We ran DFT-r2SCAN on RhAu6Zn12 (R-3m) and found that its formation energy is -0.2 eV/atom.
When PdBi4 (P4/nbm) is calculated with r²SCAN+rVV10, the formation energy is -0.1 eV/atom.
When Hf2NiN (Cmcm) is calculated with DFT-r2SCAN, the formation energy is -1.1 eV/atom.
When LaGeS3 (P21/c) is calculated with DFT-r2SCAN, the formation energy is -1.5 eV/atom.
When Ba6PtTi5O18 (P3m1) is calculated with DFT-r2SCAN, the formation energy is -3.1 eV/atom.
We ran DFT-r2SCAN on YSc14Zr (P4/mmm) and found that its formation energy is 0.1 eV/atom.
We ran DFT-r2SCAN on Na5AgF6 (C2/m) and found that its formation energy is -2.6 eV/atom.
We ran r²SCAN+rVV10 on C14H18Br2HgN2 (P-1) and found that its formation energy is -0.1 eV/atom.